First-principles data

| compound | system | theory | remark | result |
|---|---|---|---|---|
| Ruddlesden-Popper Ca3Ti2O7 | (001) film at 0% biaxial strain, space group Cmc21, the ideal Ruddlesden-Popper cell's axes a ≤ b, single domain at 0 K and fixed strain | DFT-LDA | the same calculation in r2SCAN+rVV10 missed its lab check; the cell is polar, so this may be a frozen ferroelectric's response | relative permittivity normal to the film between −1 and +1 MV/cm 24.8; P_ind normal to the film (E = 1 MV/cm) 2.11 μC/cm2; energy density ∫E dP on charging to 1 MV/cm along the surface normal 1.05 J/cm³ |
| rutile TiO₂ with 2 Ti replaced by Y and 1 oxygen vacancy in a supercell of 8 formula units | (110) film, -2% biaxial misfit strain, most stable of the configurations tested, P1 phase, ideal rutile frame with a ≤ b, mechanically clamped single domain at 0 K | r2SCAN+rVV10 with PBEsol's Born charges and ε∞ | this method missed its lab check; for one orientation of the dopants; the cell is polar, so this may be a frozen ferroelectric's response; undoped rutile TiO2 comes out much too soft | relative permittivity normal to the film between −1 and +1 MV/cm 14.9; change in out-of-plane polarization from 0 to 1 MV/cm, for the stiffer sign of the field 1.23 μC/cm2; electrostatic energy density stored at 1 MV/cm in the dielectrically stiffer direction along the film normal 0.61 J/cm³ |
| anatase TiO₂:La,F (1 La replacing Ti, 1 F replacing O, 16-formula-unit cell) | lowest arrangement found, stress-free, space group Pm, the ideal anatase cell's axes a ≤ b, single domain at 0 K and fixed strain | GGA-PBEsol | the same calculation in r2SCAN+rVV10 missed its lab check; the cell is polar, so this may be a frozen ferroelectric's response | a-axis relative permittivity between −1 and +1 MV/cm 55.4; ΔPa at E = 1 MV/cm 4.81 μC/cm2; energy storage density at 1 MV/cm along the a axis 2.38 J/cm³ |
| rutile TiO₂ with 2 Ti replaced by Al and 1 oxygen vacancy in a supercell of 8 formula units | most stable structure found, P1 symmetry, monodomain (101) film epitaxially constrained to SnO₂, axes referred to ideal rutile, evaluated at fixed strain and 0 K | DFT-LDA | the same calculation in r2SCAN+rVV10 missed its lab check; the cell is polar, so this may be a frozen ferroelectric's response; undoped rutile TiO2 comes out much too soft | relative permittivity normal to the film between −1 and +1 MV/cm 78.3; change in out-of-plane polarization from 0 to 1 MV/cm, for the stiffer sign of the field 5.70 μC/cm2; electrostatic energy density stored at 1 MV/cm in the dielectrically stiffer direction along the film normal 2.72 J/cm³ |
| Ruddlesden-Popper Sr₂TiO₄ in which La occupies 2 of the Sr sites and Al occupies 2 of the Ti sites in each 4-formula-unit cell | lowest arrangement found, stress-free, space group Pmma, the ideal Ruddlesden-Popper cell's axes a ≤ b, single domain at 0 K and fixed strain | GGA-PBEsol | the same calculation in r2SCAN+rVV10 missed its lab check | εr along b between E = −1 and +1 MV/cm 33.8; b-axis polarization induced by an electric field of 1 MV/cm 2.90 μC/cm2; stored energy density U under an electric field of 1 MV/cm along b 1.44 J/cm³ |
| (Y, F) co-doped rutile TiO₂ with 1 Y replacing Ti and 1 F replacing O in 8 formula units | Cm symmetry, lowest in energy of the configurations tested, zero-stress cell, axes as in ideal rutile (a ≤ b), single domain at constant strain and 0 K | DFT-LDA | the same calculation in r2SCAN+rVV10 missed its lab check; undoped rutile TiO2 comes out much too soft | c-axis relative permittivity between −1 and +1 MV/cm 63.2; induced polarization along c at 1 MV/cm 5.51 μC/cm2; stored energy density at 1 MV/cm along the c axis 2.74 J/cm³ |
| TiO₂ with a rutile-type crystal structure | (111) epilayer with 25% of the coherency strain for IrO₂, C2/m structure, axes of the rutile prototype with a ≤ b, monodomain at 0 K, mechanically clamped | DFT-LDA | the same calculation in r2SCAN+rVV10 missed its lab check; undoped rutile TiO2 comes out much too soft | relative permittivity normal to the film between −1 and +1 MV/cm 230; P_ind normal to the film (E = 1 MV/cm) 20.27 μC/cm2; energy density ∫E dP on charging to 1 MV/cm along the surface normal 8.92 J/cm³ |
| (Al, P) co-doped anatase TiO₂ (1 Al_Ti + 1 P_Ti in 8 f.u.) | lowest-energy configuration found, relaxed to zero stress, space group P1, parent anatase axes with a ≤ b, single domain at 0 K and constant strain | GGA-PBEsol | the same calculation in r2SCAN+rVV10 missed its lab check; the cell is polar, so this may be a frozen ferroelectric's response | εr along b between E = −1 and +1 MV/cm 41.8; polarisation response to a 1 MV/cm field along b, in the less polarisable sense 3.60 μC/cm2; b-axis energy storage density (ESD) at 1 MV/cm in the stiffer sense 1.77 J/cm³; induced polarisation along the b axis at 1 MV/cm (softer polarity) 3.63 μC/cm2; energy stored per unit volume in a 1 MV/cm field along the softer of the ±b directions 1.79 J/cm³ |